{"formula": "bulk GaN (P63mc) in which antimony occupies 6.25% of the nitrogen positions (impurity density 2.7×10²¹ cm⁻³)", "case": "neutral dopants in a periodic supercell, undoped r2SCAN lattice parameters, without SOC", "xc": "TASK on r2SCAN geometries", "remark": "not checked against measurements; the valence band edge is ill-defined", "calculated mean energy of the Sb p level in the gap (above the valence band edge) [eV]": 0.42, "calculated bottom of the Sb p level in the gap (above the valence band edge) [eV]": -0.59, "calculated top of the Sb p level in the gap (above the valence band edge) [eV]": 0.93, "filling of the Sb p level in the gap [%]": 100, "share on Sb of the Sb p level in the gap [%]": 37}